Si in solid solution in zirconium mononitride in Fm3̄m (rich limits set by the pure elements or spontaneous vacancies, ignoring other compounds) was studied in RPBE on r²SCAN geometries (remark: the same calculation in r2SCAN missed its lab check), where its equilibrium activation energy of diffusion by Zr vacancies, from its most stable site (Zr-rich) equals 7.13 eV, its equilibrium activation energy of diffusion by N vacancies, from its most stable site (Zr-rich) equals 3.05 eV, its equilibrium activation energy of diffusion by Zr vacancies, from its most stable site (N-rich) equals 3.26 eV and its equilibrium activation energy of diffusion by N vacancies, from its most stable site (N-rich) equals 7.05 eV. Dissolved Ru in ZrC in Fm-3m (rich limits set by the pure elements or spontaneous vacancies, ignoring other compounds) was studied in PBEsol on r²SCAN geometries (remark: the same calculation in r2SCAN missed its lab check; this route is in doubt), where its equilibrium activation energy of diffusion by Zr vacancies, from its most stable site (Zr-rich) equals 10.10 eV and its equilibrium activation energy of diffusion by Zr vacancies, from its most stable site (C-rich) equals 9.13 eV. Within RPBE on r²SCAN geometries, dissolved Co in ZrB2 in P6/mmm (rich limits set by the pure elements or spontaneous vacancies, ignoring other compounds) (remark: the same calculation in r2SCAN missed its lab check; may not be converged with the cell's size; this route is in doubt) is found to have an equilibrium activation energy of diffusion by Zr vacancies, from its most stable site (Zr-rich) of 12.30 eV and an equilibrium activation energy of diffusion by Zr vacancies, from its most stable site (B-rich) of 6.18 eV.